Task: estimate the LDA result for Mg2AlGa3O8 (R-3m).
Answer: CBM effective mass 0.31 m_e

Task: estimate the r2SCAN result for monoclinic RbAuSeS<sub>2</sub> (C2/c, monoclinic).
Answer: CBM effective mass 0.61 m_e

Q: What does PBEsol give for monoclinic BaCaZnNSb (P2<sub>1</sub>/m, monoclinic) (remark: doubtful: the gap is so narrow that the bands may be inverted)?
A: The CBM effective mass is 0.74 m_e.

Task: estimate the r2SCAN result for Ag2PbBr4 (C2/m).
Answer: CBM effective mass 0.46 m_e

Q: What does TM give for trigonal Ga<sub>2</sub>BP<sub>3</sub> (P3m1, trigonal)?
A: The CBM effective mass is 0.38 m_e.

Q: What does r²SCAN+rVV10 give for monoclinic gallium vanadium oxide (Ga<sub>2</sub>V<sub>2</sub>O<sub>7</sub>) (C2/m, monoclinic)?
A: The CBM effective mass is 0.84 m_e.

Task: estimate the optB88-vdW result for monoclinic barium strontium palladium telluride (BaSr<sub>3</sub>Pd<sub>4</sub>Te<sub>4</sub>) (C2, monoclinic) (remark: doubtful: the gap is so narrow that the bands may be inverted).
Answer: CBM effective mass 0.48 m_e

Task: estimate the PBEsol result for tetragonal zirconium titanium palladium antimonide (ZrTi<sub>2</sub>Pd<sub>4</sub>Sb<sub>4</sub>) (I-42m, tetragonal).
Answer: CBM effective mass 0.75 m_e

Q: What does r2SCAN give for tetragonal Ag<sub>3</sub>SbO<sub>4</sub> (P4<sub>1</sub>22, tetragonal) (remark: doubtful: the gap is so narrow that the bands may be inverted)?
A: The CBM effective mass is 0.39 m_e.

Task: estimate the r2SCAN result for Cs2CaMgBi2 (P-4m2).
Answer: CBM effective mass 0.14 m_e

Task: estimate the r2SCAN result for tetragonal intermetallic Ti<sub>2</sub>RuPtBi<sub>2</sub> (I-42d, tetragonal) (remark: doubtful).
Answer: CBM effective mass 0.71 m_e

Task: estimate the rev-vdW-DF2 result for monoclinic indium gallium sulfide (InGa<sub>3</sub>S<sub>4</sub>) (Cm, monoclinic).
Answer: CBM effective mass 0.17 m_e

Task: estimate the r2SCAN result for monoclinic Pb<sub>4</sub>SSe<sub>3</sub> (P2<sub>1</sub>/m, monoclinic) (remark: doubtful).
Answer: CBM effective mass 0.16 m_e

Q: What does WC give for trigonal rubidium potassium silver telluride (RbKAg<sub>2</sub>Te<sub>2</sub>) (P-3m1, trigonal)?
A: The CBM effective mass is 0.07 m_e.

Task: estimate the PBEsol+D3(BJ)+SOC result for a two-dimensional crystal of trigonal AsSeCl (P3m1, trigonal) (1 layer).
Answer: CBM effective mass 0.19 m_e

Task: estimate the mBEEF result for tetragonal cesium tin lead bromide (Cs<sub>4</sub>SnPb<sub>3</sub>Br<sub>12</sub>) (I4/m, tetragonal).
Answer: CBM effective mass 0.24 m_e

Q: What does HISS give for monoclinic Mg<sub>3</sub>LuSc<sub>2</sub>N<sub>3</sub>O<sub>3</sub> (C2/m, monoclinic)?
A: The CBM effective mass is 0.31 m_e.

Q: What does WC give for HfZrSe4 (Pc) (remark: doubtful)?
A: The CBM effective mass is 1.65 m_e.

Task: estimate the PBEsol result for Cd5HgS3Se3 (Cm).
Answer: CBM effective mass 0.05 m_e

Q: What does LDA give for Zr2Pt2GaBi (I-42d)?
A: The CBM effective mass is 0.82 m_e.

Task: estimate the HSE06+D3(BJ) result for a two-dimensional crystal of monoclinic Mo<sub>5</sub>S<sub>3</sub>Se<sub>7</sub> (Cm, monoclinic) (1 layer).
Answer: CBM effective mass 0.43 m_e

Task: estimate the revTPSS result for orthorhombic Li<sub>3</sub>ClI<sub>2</sub> (Imm2, orthorhombic).
Answer: CBM effective mass 0.40 m_e

Task: estimate the r2SCAN result for trigonal radium strontium sulfide (RaSr<sub>2</sub>S<sub>3</sub>) (P-3m1, trigonal).
Answer: CBM effective mass 0.44 m_e

Q: What does PBEsol give for orthorhombic HfGeSi<sub>2</sub>O<sub>8</sub> (Cmm2, orthorhombic)?
A: The CBM effective mass is 0.43 m_e.